DFT results

transition-state theory on r2SCAN+rVV10 predicts that the reaction C8H18O3P* → C8H18O2P* + O* at a full inhibitor layer of octylphosphonic acid (bound by OctPO3H2 → PC8H18O3* + ½ H2; 5.4 per nm²) on clean W(110) (1.48 nm² surface unit cell) (remark: this method missed its lab check on layers' densities and losses; an unconfirmed saddle; faster ways of decomposing weren't searched; the product can fall back, so it assumes a further step that takes 1 s; the products may lie far above their lowest places; the saddle covers only part of the step; with estimated vibrations) has a log10 of the net rate per site in s⁻¹ at 150 °C, ignoring competing reactions of 1.9, a log10 of the net rate per site in s⁻¹ at 250 °C, ignoring competing reactions of 2.7, a log10 of the net rate per site in s⁻¹ at 350 °C, ignoring competing reactions of 2.3 and a log10 of the net rate per site in s⁻¹ at 450 °C, ignoring competing reactions of 1.9. transition-state theory on ωB97M-V//r2SCAN+rVV10 gives the reaction O-H* + Hf(NMe2)4 → O-Hf(NMe2)3* + HNMe2 (Hf(NMe2)4 = tetrakis(dimethylamido)hafnium) on hydroxylated hexagonal La2O3(0001), with 10.0 OH per nm² (1.20 nm² cell, gas at 10 Pa) (remark: r2SCAN+rVV10 missed its lab check on sticking probabilities; a lower path may exist; includes a rearrangement of the surface; other bonds change too; the slab has a lower form; the surface has many forms, and lower ones may exist) a log10 of the net rate per site in s⁻¹ at 150 °C, ignoring competing reactions of 4.1, a log10 of the net rate per site in s⁻¹ at 250 °C, ignoring competing reactions of 4.1, a log10 of the net rate per site in s⁻¹ at 350 °C, ignoring competing reactions of 4.0 and a log10 of the net rate per site in s⁻¹ at 450 °C, ignoring competing reactions of 3.5. transition-state theory on optB88-vdW//r2SCAN+rVV10 predicts that the reaction C8H20NSi* + H2 → SiMe2(nBu)(NMe2) + H* at a full inhibitor layer of butyl(dimethylamino)dimethylsilane (bound by SiMe2(nBu)(NMe2) → SiC8H20N* + ½ H2; 1.3 per nm²) on clean Cu(111) (supercell area 1.48 nm², p_gas = 10 Pa) (remark: r2SCAN+rVV10 missed its lab check on layers' densities and losses) has a log10 of the net rate per site in s⁻¹ at 150 °C, ignoring competing reactions of -6.3, a log10 of the net rate per site in s⁻¹ at 250 °C, ignoring competing reactions of -4.6, a log10 of the net rate per site in s⁻¹ at 350 °C, ignoring competing reactions of -3.5 and a log10 of the net rate per site in s⁻¹ at 450 °C, ignoring competing reactions of -2.6. transition-state theory on optB88-vdW//r2SCAN+rVV10 gives the reaction O-H* + Ru(EtCp)(dmpd) → O-Ru(dmpd)* + EtCpH (Ru(EtCp)(dmpd) = (2,4-dimethylpentadienyl)(ethylcyclopentadienyl)ruthenium) on β-Si3N4(0001) with 6.0 × 10¹⁴ cm⁻² OH and 6.0 × 10¹⁴ cm⁻² NH (supercell area 1.50 nm², p_gas = 10 Pa) (remark: r2SCAN+rVV10 missed its lab check on sticking probabilities; the slab has a lower form) a log10 of the net rate per site in s⁻¹ at 150 °C, ignoring competing reactions of -10.2, a log10 of the net rate per site in s⁻¹ at 250 °C, ignoring competing reactions of -7.3, a log10 of the net rate per site in s⁻¹ at 350 °C, ignoring competing reactions of -5.5 and a log10 of the net rate per site in s⁻¹ at 450 °C, ignoring competing reactions of -4.6. transition-state theory on HSE06-D3(BJ)//r2SCAN+rVV10 gives the reaction Si-H* + Ru(tmm)(CO)3 → Si-Ru(CO)3(tmm·H)* (Ru(tmm)(CO)3 = tricarbonyl(trimethylenemethane)ruthenium) on H/4H-SiC(0001) (one H on every first-layer Si) (supercell area 0.98 nm², p_gas = 10 Pa) (remark: r2SCAN+rVV10 missed its lab check on sticking probabilities; on the hexagonally stacked one of this polytype's two terraces; the product can fall back, so it assumes a further step that takes 1 s; with estimated vibrations) a log10 of the net rate per site in s⁻¹ at 150 °C, ignoring competing reactions of -18.7, a log10 of the net rate per site in s⁻¹ at 250 °C, ignoring competing reactions of -15.2, a log10 of the net rate per site in s⁻¹ at 350 °C, ignoring competing reactions of -12.8 and a log10 of the net rate per site in s⁻¹ at 450 °C, ignoring competing reactions of -11.9. transition-state theory on r2SCAN+rVV10 gives the reaction [C5H4N]H* + Ru(EtCp)2 → [C5H4N]Ru(EtCp)* + EtCpH (Ru(EtCp)2 = bis(ethylcyclopentadienyl)ruthenium) at a full inhibitor layer of pyridine (bound by pyridine → C5H4N* + H*; 2.0 per nm²) on a-MoO3 surface (4.1 OH nm⁻²) representing the native oxide of molybdenum (supercell area 1.46 nm², p_gas = 10 Pa) (remark: not checked against measurements; a structure isn't fully relaxed; from a constrained structure, not a true saddle; its electronic state is in doubt; one patch of a glass that a learned potential made; the separated products may be too high; with estimated vibrations) a log10 of the net rate per site in s⁻¹ at 150 °C, ignoring competing reactions of -25.9, a log10 of the net rate per site in s⁻¹ at 250 °C, ignoring competing reactions of -21.0 and a log10 of the net rate per site in s⁻¹ at 350 °C, ignoring competing reactions of -17.7. transition-state theory on r2SCAN+rVV10 gives the reaction HfCpCl3 → Hf(C5H5)Cl2* + Cl* (HfCpCl3 = trichloro(cyclopentadienyl)hafnium) at a full inhibitor layer of bis(dimethylamino)dimethylsilane (bound by SiMe2(NMe2)2 → SiC6H17N2* + ½ H2; 1.9 per nm²) on clean Ru(0001) (supercell area 1.57 nm², p_gas = 10 Pa) (remark: not checked against measurements; from a constrained structure, not a true saddle; the inhibitors move aside, over an unknown barrier; the top may be a constrained point on the way into the layer; with estimated vibrations) a log10 of the net rate per site in s⁻¹ at 150 °C, ignoring competing reactions of -8.6, a log10 of the net rate per site in s⁻¹ at 250 °C, ignoring competing reactions of -7.3 and a log10 of the net rate per site in s⁻¹ at 350 °C, ignoring competing reactions of -6.4. transition-state theory on optB88-vdW//r2SCAN+rVV10 gives the reaction Al(iBu)3 → Al(iBu)2* + iBu* (Al(iBu)3 = triisobutylaluminium) at a full inhibitor layer of aniline (bound by aniline → C6H6N* + ½ H2; 2.6 per nm²), less one molecule per cell, on clean Mo(110) (supercell area 1.54 nm², p_gas = 10 Pa) (remark: not checked against measurements; the product can fall back, so it assumes a further step that takes 1 s; with estimated vibrations) a log10 of the net rate per site in s⁻¹ at 150 °C, ignoring competing reactions of -0.5, a log10 of the net rate per site in s⁻¹ at 250 °C, ignoring competing reactions of -0.5 and a log10 of the net rate per site in s⁻¹ at 350 °C, ignoring competing reactions of -1.7. transition-state theory on rev-vdW-DF2//r2SCAN+rVV10 gives the reaction HfCl4 → HfCl3* + Cl* at a full inhibitor layer of benzotriazole (bound by benzotriazole + OH* → C6H4N3* + H2O; 4.2 per nm²), less one molecule per cell, on non-crystalline HfO2 with 6.7 surface OH groups per square nanometer (supercell area 1.19 nm², p_gas = 10 Pa) (remark: not checked against measurements; from a constrained structure, not a true saddle; one patch of a glass that a learned potential made; other bonds change too; the product can fall back, so it assumes a further step that takes 1 s; the top may be a constrained point on the way into the layer; with estimated vibrations) a log10 of the net rate per site in s⁻¹ at 150 °C, ignoring competing reactions of -3.7, a log10 of the net rate per site in s⁻¹ at 250 °C, ignoring competing reactions of -5.6 and a log10 of the net rate per site in s⁻¹ at 350 °C, ignoring competing reactions of -6.8. transition-state theory on ωB97M-V//r2SCAN+rVV10 gives the reaction Si-H* + MoO2(acac)2 → Si-MoO2(acac)* + Hacac (MoO2(acac)2 = bis(acetylacetonato)dioxomolybdenum) on H-passivated Si(100)-2×1 with each dimer atom bonded to one H (supercell area 2.36 nm², p_gas = 10 Pa) (remark: r2SCAN+rVV10 missed its lab check on sticking probabilities; with estimated vibrations) a log10 of the net rate per site in s⁻¹ at 150 °C, ignoring competing reactions of -20.0, a log10 of the net rate per site in s⁻¹ at 250 °C, ignoring competing reactions of -16.7, a log10 of the net rate per site in s⁻¹ at 350 °C, ignoring competing reactions of -14.4 and a log10 of the net rate per site in s⁻¹ at 450 °C, ignoring competing reactions of -12.7. transition-state theory on r2SCAN+rVV10 predicts that the reaction Ru(tmm)(CO)3 → Ru(tmm)(CO)2* + CO (Ru(tmm)(CO)3 = tricarbonyl(trimethylenemethane)ruthenium) at a full inhibitor layer of butylphosphonic acid (bound by BuPO3H2 + OH* → PC4H10O3* + H2O; 3.8 per nm²) on model ruthenium native oxide, disordered RuO2 on Ru(0001), OH density 3.8 per nm² (supercell area 1.57 nm², p_gas = 10 Pa) (remark: not checked against measurements; from a constrained structure, not a true saddle; one patch of a glass that a learned potential made; the final products' energy is unknown; with estimated vibrations) has a log10 of the net rate per site in s⁻¹ at 150 °C, ignoring competing reactions of -40.3, a log10 of the net rate per site in s⁻¹ at 250 °C, ignoring competing reactions of -32.8 and a log10 of the net rate per site in s⁻¹ at 350 °C, ignoring competing reactions of -27.6. transition-state theory on HSE06-D3(BJ)//r2SCAN+rVV10 predicts that the reaction O-[C8H11O2Si]* + MoCl5 → O-MoCl4* + [C8H11O2Si]Cl at a full inhibitor layer of trimethoxy(phenyl)silane (bound by SiPh(OMe)3 + H* → SiC8H11O2* + CH4O; 1.8 per nm²), less one molecule per cell, on amorphous Al2O3 with 7.2 OH per nm² (1.11 nm² cell, gas at 10 Pa) (remark: not checked against measurements; an unconfirmed saddle; one patch of a glass that a learned potential made; the slab has a lower form; with estimated vibrations) has a log10 of the net rate per site in s⁻¹ at 250 °C, ignoring competing reactions of 0.1, a log10 of the net rate per site in s⁻¹ at 400 °C, ignoring competing reactions of 2.1 and a log10 of the net rate per site in s⁻¹ at 550 °C, ignoring competing reactions of 1.6. transition-state theory on rev-vdW-DF2//r2SCAN+rVV10 gives the reaction Mo(CO)6 → Mo(CO)5* + CO* at a full inhibitor layer of 1,3-dimethylimidazol-2-ylidene (bound by IMe → C5H7N2* + ½ H2; 3.4 per nm²), less one molecule per cell, on bare TiN(100) surface (supercell area 1.78 nm², p_gas = 10 Pa) (remark: not checked against measurements; from a constrained structure, not a true saddle; the product can fall back, so it assumes a further step that takes 1 s; with estimated vibrations) a log10 of the net rate per site in s⁻¹ at 150 °C, ignoring competing reactions of -9.2, a log10 of the net rate per site in s⁻¹ at 250 °C, ignoring competing reactions of -10.5 and a log10 of the net rate per site in s⁻¹ at 350 °C, ignoring competing reactions of -11.3. transition-state theory on HSE06-D3(BJ)//r2SCAN+rVV10 predicts that the reaction Ru(tmm)(CO)3 → Ru(tmm)(CO)2* + CO (Ru(tmm)(CO)3 = tricarbonyl(trimethylenemethane)ruthenium) at a full inhibitor layer of phenylphosphonic acid (bound by PhPO3H2 + OH* → PC6H6O3* + H2O; 3.4 per nm²), less one molecule per cell, on non-crystalline SiO2 with 4.1 surface OH groups per square nanometer (supercell area 1.45 nm², p_gas = 10 Pa) (remark: not checked against measurements; a higher saddle may lie on the way; an upper limit; assumes that the by-product leaves freely; from a constrained structure, not a true saddle; one patch of a glass that a learned potential made; the constraint may raise the top; the final products' energy is unknown; the slab has a lower form; with estimated vibrations) has a log10 of the net rate per site in s⁻¹ at 150 °C, ignoring competing reactions of -31.6, a log10 of the net rate per site in s⁻¹ at 250 °C, ignoring competing reactions of -25.9 and a log10 of the net rate per site in s⁻¹ at 350 °C, ignoring competing reactions of -22.0. transition-state theory on r2SCAN+rVV10 predicts that the reaction SiMe3(NMe2) → SiMe3* + NMe2* (SiMe3(NMe2) = (dimethylamino)trimethylsilane) on non-crystalline Ta2O5 with 4.7 surface OH groups per square nanometer (supercell area 1.27 nm², p_gas = 10 Pa) (remark: this method missed its lab check on sticking probabilities; one patch of a glass that a learned potential made; the product can fall back, so it assumes a further step that takes 1 s; the slab has a lower form; with estimated vibrations) has a log10 of the net rate per site in s⁻¹ at 150 °C, ignoring competing reactions of 0.0. transition-state theory on r2SCAN+rVV10 gives the reaction Ru(C5H5)* + H2 → RuH(C5H5)* + H* (with that H on an atom that held the fragment) on a-TiO2 with 4.1 OH nm⁻², bearing O-Ru(C5H5)* from O-H* + RuCp2 → O-Ru(C5H5)* + CpH (supercell area 1.46 nm², p_gas = 10 Pa) (remark: not checked against measurements; a lower path may exist; includes a rearrangement of the surface; one patch of a glass that a learned potential made; the path runs on past a lower product; the product can fall back, so it assumes a further step that takes 1 s) a log10 of the net rate per site in s⁻¹ at 150 °C, ignoring competing reactions of -14.9, a log10 of the net rate per site in s⁻¹ at 250 °C, ignoring competing reactions of -14.1, a log10 of the net rate per site in s⁻¹ at 350 °C, ignoring competing reactions of -13.6 and a log10 of the net rate per site in s⁻¹ at 450 °C, ignoring competing reactions of -13.2.